Computed values

r²SCAN+rVV10 run on Cd5Al2Te8(100) slab (I-4m2, no. 119) finished: ionization potential = 5.5 eV
the study of a defect (r²SCAN, along one configuration coordinate) run on Al4C2SeS (I-4, no. 82), boron replacing carbon finished: defect electron-phonon coupling strength (Huang-Rhys S) = 8.2, RT width of the acceptor PL band = 0.40 eV
the study of adsorption in HSE06 (starting from r²SCAN's structures) run on Sc4N3(001) slab (C2/m, no. 12) finished: hybrid-DFT (HSE06) adsorption energy for *H = -1.543 eV, HSE06 adsorption energy of CO = -2.40 eV, atomic hydrogen adsorption energy minus CO adsorption energy with the HSE06 hybrid functional = 0.86 eV
an optimally tuned hybrid with spin-orbit coupling run on ZnGaAlSe4 (I-4) finished: calculated band gap E_g = 3.2 eV
r²SCAN+rVV10 run on AgSbSe2 (Pnma) finished: formation energy per atom = -0.2 eV atom⁻¹; vs lab value: AgSbSe2 (Fm-3m): formation enthalpy -91 kJ/mol (298 K, EMF)
GGA-PBEsol run on Ni3B(011) slab (Pnma, no. 62), no spin finished: E_surf = 2.6 J/m²
the study of adsorption in HSE06 (starting from r²SCAN's structures) run on TiNb5C4(100) slab (C2/m, no. 12) finished: hybrid-DFT (HSE06) adsorption energy for *H = -1.21 eV, hybrid-DFT (HSE06) adsorption energy for *N = -4.25 eV, hydrogen adsorption energy minus nitrogen adsorption energy with the HSE06 hybrid functional = 3.041 eV
r²SCAN+rVV10 run on Ca3Pd2Ga9 (Immm), (012) surface finished: E_surf = 1.2 J/m²
r²SCAN run on BaIrIn2(001) slab (Cmcm, no. 63) finished: E_surf = 0.8 J/m²
r²SCAN run on CuGe2As3 (Cc, no. 9) (remark: 28% if the elements aren't told apart) finished: largest {hkl} Wulff area fraction = 15 %
r²SCAN run on BiGaO3 (Pcca), (010) surface finished: semilocal EA = 2.44 eV, semilocal ionization energy = 4.82 eV
r²SCAN+rVV10 run on Sc3HgS (Pnma, no. 62) finished: mass per unit volume = 5.93 g/cm^3, E_hull (compound itself excluded from the hull) = 20 meV/atom, E_coh = 4.42 eV atom⁻¹, DOS(E_F) = 0.62 per eV per atom
r²SCAN+rVV10 run on Au2SbS2 (C2/m, no. 12) finished: mean atomic volume = 24 Å³/atom
r²SCAN run on Y2Si3O3N4 (P2_1, no. 4) finished: mass per unit volume = 4.28 g/cm^3, E_hull (compound itself excluded from the hull) = 2 meV/atom, E_coh = 6.51 eV atom⁻¹
GGA-PBEsol run on RbMo3S3(11-20) slab (P6_3/m, no. 176) finished: E_surf = 0.2 J/m²
r²SCAN run on α-CuInSe2(110) slab (remark: on (110), O next to In, H to Se) finished: DFT-r2SCAN reaction barrier for H2O dissociation from the adsorbed molecular precursor = 1.07 eV, r2SCAN activation energy for H2O dissociation from the gas phase = 0.22 eV, H2O dissociated-state energy with the fragments next to each other (r2SCAN meta-GGA) = 0.06 eV, r²SCAN transition state energy for dissociative chemisorption of H2O = 0.22 eV